{"compound": "NaFeF3", "space_group": "Cmcm", "method": "WC", "magnetic moment [μ_B/atom]": 0.80}
{"compound": "WV₃O₈", "space_group": "Cmmm", "method": "DFT-r2SCAN", "magnetic moment [μ_B/atom]": 0.42}
{"compound": "Sr₃Co₂O₅Cl₂", "space_group": "I4/mmm", "system": "+2% biaxial strain in the (001) plane, other dimensions held", "method": "DFT-PBEsol", "remark": "doubtful", "magnetic moment [μ_B/atom]": 0.33}
{"compound": "rutile FeF2", "space_group": "P42/mnm", "system": "+1% biaxial strain in the (001) plane", "expt.": "FeF2 (amorphous): saturation moment per atom 1.3 μB (film, approximate; saturated at high field, below 21 K, magnetization)", "method": "PBE+D2", "magnetic moment [μ_B/atom]": 0.00}
{"compound": "vanadium diselenide (VSe₂)", "system": "free-standing 2D crystal, -3% uniaxial strain along a shortest lattice vector", "method": "DFT-PBEsol", "remark": "doubtful", "magnetic moment [μ_B/atom]": 0.17}
{"compound": "CrSBr", "system": "sheet, +2.4% uniaxial strain in its plane, at right angles to a shortest lattice vector, other dimensions held", "method": "MS2", "magnetic moment [μ_B/atom]": 1.00}
{"compound": "BaTi₃O₆", "space_group": "P4/mmm", "method": "PW91", "magnetic moment [μ_B/atom]": 0.17}
{"compound": "AlBiFe₂O₆", "space_group": "R3", "system": "on the lattice of TiBiFe2O6", "method": "DFT (LDA)", "magnetic moment [μ_B/atom]": 0.00}
{"compound": "NiAs-type CrSe", "space_group": "P63/mmc", "method": "DFT-PBEsol", "remark": "not the ground state", "magnetic moment [μ_B/atom]": 1.69}
{"compound": "MnVAlSn₂", "space_group": "Cmce", "method": "DFT-PBE", "magnetic moment [μ_B/atom]": 0.45}
{"compound": "HfV₃O₈", "space_group": "Immm", "method": "DFT-PBE", "magnetic moment [μ_B/atom]": 0.25}
{"compound": "BaNi9P5", "space_group": "P63/mmc", "method": "DFT-PBE", "magnetic moment [μ_B/atom]": 0.00}
{"compound": "Fe₃Co₃Pt₂", "space_group": "Pmmm", "system": "+1.5% uniaxial strain along [100]", "method": "rSCAN", "magnetic moment [μ_B/atom]": 1.88}
{"compound": "TiV2NbO8", "space_group": "Cmm2", "method": "AM05", "magnetic moment [μ_B/atom]": 0.25}
{"compound": "Ni9Al2Ge", "space_group": "P4/mmm", "method": "DFT-PBE", "magnetic moment [μ_B/atom]": 0.00}
{"compound": "Ni3Fe", "space_group": "R-3m", "system": "at 12 GPa", "expt.": "Fe0.25Ni0.75 (Pm-3m) at ambient pressure: saturation moment per atom 1.22 μB (single crystal, 300 K, atomically ordered, volume magnetization)", "method": "DFT-r2SCAN", "magnetic moment [μ_B/atom]": 1.18}
{"compound": "Nb₃Cr₃Ga₂", "space_group": "Pmm2", "method": "optB88-vdW", "magnetic moment [μ_B/atom]": 0.02}
{"compound": "VSn₂", "space_group": "P6₄22", "system": "+3.6% uniaxial strain along [0001], other dimensions held", "method": "PW91", "magnetic moment [μ_B/atom]": 0.24}
{"compound": "PrTiO₃", "space_group": "R3̄c", "system": "+1% biaxial strain in the (0001) plane", "expt.": "unstrained PrTiO3 (phase not stated): saturation moment per atom 0.1 μB (4.2 K, net moment of non-collinear magnetic structure, magnetization)", "method": "DFT-PBE", "magnetic moment [μ_B/atom]": 0.50}
{"compound": "NiIrCl₆", "space_group": "C2", "method": "rev-vdW-DF2", "magnetic moment [μ_B/atom]": 0.12}
{"compound": "Fe₆Co₂PtNi₃", "space_group": "Pm", "method": "DFT-PBEsol", "magnetic moment [μ_B/atom]": 1.77}
{"compound": "CoCu", "space_group": "P-6m2", "method": "DFT-PBE", "remark": "doubtful", "magnetic moment [μ_B/atom]": 0.84}
{"compound": "FeNbS₄", "system": "free-standing 2D crystal", "method": "DFT (LDA)", "remark": "not the ground state", "magnetic moment [μ_B/atom]": 0.00}
{"compound": "Mn₅Sn₃", "space_group": "P6₃/mcm", "expt.": "Mn5Sn3 (hexagonal NiIn type, P63/mmc): saturation moment per atom 0.769 μB", "method": "WC", "magnetic moment [μ_B/atom]": 1.92}